Within DD-RSH-CAM, interstitial P in O$_{3}$PbZr (Pbam, orthorhombic) (remark: this charge state isn't settled) is found to have a distance from the P atom to its nearest neighbour, O (charge +5) of 1.51 Å, a distance from the P atom to its nearest neighbour, O (charge +3) of 1.56 Å, a distance from the P atom to its nearest neighbour, O (charge +2) of 1.58 Å, a distance from the P atom to its nearest neighbour, O (charge +1) of 1.61 Å and a distance from the P atom to its nearest neighbour, Pb (charge -3) of 2.55 Å.